Computed values

rhombohedral As1 Cu1 Ge1 P1 (space group R3m)
functional: GGA-PBEsol
ρ(300 K): 32 μΩ-cm

bcc molybdenum, +3% uniaxial strain along [001]
functional: r²SCAN
ρ(300 K): 6 μΩ-cm
experimental value: unstrained Mo (Im-3m): resistivity = 5.17 μΩ cm (273 K)

tetragonal Ta3RhPt2 intermetallic (space group P4/mmm)
functional: r²SCAN
ρ(300 K): 17 μΩ-cm

orthorhombic YNiAl2 intermetallic (space group Cmcm)
functional: r²SCAN
ρ(300 K): 19 μΩ-cm

tetragonal calcium rhodium silicide CaRhSi3 (space group I4mm), on the lattice of CaRhGe3
functional: r²SCAN
ρ(300 K): 52 μΩ-cm

tetragonal Ir2Rh3Al5 intermetallic (space group P4/mmm)
functional: r²SCAN
ρ(300 K): 6 μΩ-cm

cubic LaYGaAl intermetallic (space group F-43m)
functional: r²SCAN
ρ(300 K): 27 μΩ-cm

hexagonal N1 P1 V2 (space group P6_3/mmc)
functional: r²SCAN
ρ(300 K): 57 μΩ-cm

Hf2Ti2N3 (space group I4/mmm)
functional: GGA-PBEsol
ρ(300 K): 34 μΩ-cm

MoAgPt (space group I4mm), on the lattice of MoRhPt
functional: GGA-PBEsol
ρ(300 K): 12 μΩ-cm

rhombohedral strontium nickel silicide SrNiSi2 (space group R-3m)
functional: r²SCAN
ρ(300 K): 16 μΩ-cm

hexagonal RuRh3 intermetallic (space group P6_3/mmc)
functional: GGA-PBEsol
ρ(300 K): 12 μΩ-cm

hexagonal MgCuAl intermetallic (space group P-62m)
functional: GGA-PBEsol
ρ(300 K): 9 μΩ-cm

orthorhombic tantalum niobium molybdenum phosphide TaNb2MoP4 (space group Pmm2)
functional: r²SCAN
ρ(300 K): 44 μΩ-cm

hexagonal tantalum hafnium indium carbide TaHfInC (space group P-6m2), on the lattice of TaNbInC
functional: GGA-PBEsol
ρ(300 K): 23 μΩ-cm

tetragonal Ni2CuZn5 intermetallic (space group I4/mmm)
functional: r²SCAN
ρ(300 K): 7 μΩ-cm

rhombohedral S1 Sb1 Zr2 (space group R3m), on the lattice of Ti2SbS
functional: r²SCAN
ρ(300 K): 18 μΩ-cm

orthorhombic Pt2Au intermetallic (space group Immm)
functional: GGA-PBEsol
ρ(300 K): 9 μΩ-cm

rock-salt HfC (space group Fm-3m), +1.5% uniaxial strain along [110]
functional: r²SCAN
ρ(300 K): 14 μΩ-cm
experimental value: unstrained HfC (Fm-3m): resistivity = 39 μΩ cm (298 K)

NbHfTaC3 (space group Imm2), on the lattice of VHfTaC3
functional: GGA-PBEsol
ρ(300 K): 13 μΩ-cm

hexagonal NiCu5 intermetallic (space group P-6m2)
functional: r²SCAN
ρ(300 K): 3 μΩ-cm

Ru5Pt (space group P-62m)
functional: r²SCAN
ρ(300 K): 17 μΩ-cm

SrPt2SiAl (space group I-4m2)
functional: r²SCAN
ρ(300 K): 18 μΩ-cm

rhombohedral yttrium titanium phosphide YTiP2 (space group R-3m)
functional: r²SCAN
ρ(300 K): 31 μΩ-cm